According to GW (G₀W₀@HSE06), B₂NP [R3m] has a calculated direct gap Eg,dir of 2.808 eV.
According to r2SCAN+D3(BJ)-ATM, NbSe₂Br₂ [P1̄] has a calculated direct gap Eg,dir of 1.281 eV.
At the PBEsol level, CsRbSn2O3 [R-3m] (at 1.5 GPa) shows a cell volume per atom of 23.1 Å³ per atom.
According to r2SCAN, AgIn₃As₂Se₂ [P4̄m2] has a unit-cell parameter a of 4.289 Å, a lattice parameter c of 12.31 Å, a ρ_calc of 5.572 g/cm^3 and an average nearest-neighbor distance of 2.636 Å.
According to PBEsol, TiMoSi [P4/nmm] has an E_f of -0.55 eV per atom.
At the r2SCAN+D3(BJ) level, K2Li2SeTe [P4mm] shows a frequency of the lowest Γ-point optical mode (negative values denote imaginary frequencies) of 81.75 cm^-1, an average ε∞ of 3.955, a zero-frequency electronic refractive index (directional average) of 1.989 and a birefringence Δn (ne − no) of -0.053.
At the PBEsol level, TiAgCu [I4mm] (at the lattice parameters of ZrAgCu) (remark: without LO-TO splitting) shows a highest Γ-point phonon frequency of 199 cm^-1.
At the SevenNet-0 (machine-learned potential) level, CaIr₂Al₃ [P4/mmm] (remark: doubtful: it relaxed to a cell whose proportions differ from the given one's by over 8%) shows a Voigt–Reuss–Hill shear modulus of 27.81 GPa, a Hill-averaged Young's modulus of 77.51 GPa, a single-crystal elastic constant C11 of 142.3 GPa, a single-crystal elastic constant C12 of 129.8 GPa, a single-crystal elastic constant C13 of 95.44 GPa and a single-crystal elastic constant C33 of 168.3 GPa.
According to rigid-ion Morse (force field), Mg₆ZnO₇ [I4/mmm] (+2.4% isotropic strain within the (110) plane) has an E_strain of 9.972 meV/atom and a mean biaxial stress (tension positive) of 6.606 GPa.
According to HSE06, Au₃Hg₂ [I4/mmm] has a cell volume per atom of 19.1 Å³ per atom.
At the HSE06 level, NaAgCdSiTe₄ [I4̄] shows a ρ_calc of 4.852 g/cm^3, an average nearest-neighbor distance of 2.667 Å, a unit-cell parameter a of 6.831 Å, a lattice parameter c of 11.47 Å and an average distance from the Cd site to its 4 nearest neighbors of 2.853 Å.
At the PET-OMat-S (machine-learned potential) level, YZn₂Al [Amm2] shows a Voigt–Reuss–Hill shear modulus of 46.32 GPa, a Hill-averaged Young's modulus of 114.7 GPa, a Poisson's ratio (Voigt–Reuss–Hill average) of 0.238, a polycrystalline longitudinal sound velocity of 4.976 km/s, a transverse sound velocity vt of the polycrystalline aggregate of 2.919 km/s and a Debye temperature from elastic wave velocities of 362.1 K.